Computed values

hexagonal AuYbSb(101̄0) (P6₃mc, #186), 4.0 Å thick film | SCAN+rVV10 | E_vac − EF 3.9 eV
orthorhombic Cd₆SSe₅ (Cmmm, #65), Hᵢ⁰ defect, 24-atom simulation cell | DFT-r2SCAN | density of states N(E) averaged over approximately EF ± 0.4 eV 0.066 states/eV per atom
cubic AlAuHf (F4̄3m, #216), Hf_Al⁰ defect, 48-atom simulation cell | r2SCAN+D3(BJ)-ATM | total spin moment per cell 1 Bohr magnetons | maximum local spin moment 0.398 Bohr magnetons
hexagonal Ti₄GeC₂P (P6̄m2, #187), V_Ti⁰ defect (site 1 of 2), 32-atom simulation cell | BEEF-vdW | density of states N(E) averaged over approximately EF ± 0.4 eV 0.465 states/eV per atom
monoclinic Ca₅Ba₄Se₃Te₆ (C2, #5) | DFT (LDA) | formation energy -1.8 eV/atom
orthorhombic ZrZn₂Ge₂(001) (Cmcm, #63), 7.6 Å thick film | DFT-r2SCAN | surface energy γ 1.3 J/m2
tetragonal Sn₂Co₄ScGe₄(001) (I4̄2m, #121), 4.1 Å thick film | r2SCAN+rVV10 | surface energy γ 1.8 J/m2
trigonal In₃Ag₃Ni₄ (P3̄m1, #164), Ga_In defect (11-fold site), 1 out of 9 | DFT (LDA) | density of states N(E) averaged over approximately EF ± 0.4 eV 0.582 states/eV per atom
tetragonal AlMoV₂ (P4₂/mmc, #131) | DFT-PBEsol | formation energy -0.2 eV/atom
trigonal Al₂GaN₃ (P31m, #157), V_N⁰ defect (next to 4 Al), 36-atom simulation cell | DFT-r2SCAN | average outward displacement of the defect's nearest neighbors -0.021 Å | maximum host-atom displacement 0.071 Å
WVNbTa, film with its surfaces parallel to the (110) planes, thickness ≈ 11 Å, Ti substituted for the outermost Nb | DFT-PBEsol | E_vac − EF 4.7 eV
rhombohedral PtZnLa₂O₆(112̄0) (R3̄, #148), 11.4 Å thick film | HISS+SOC | EA 4.0 eV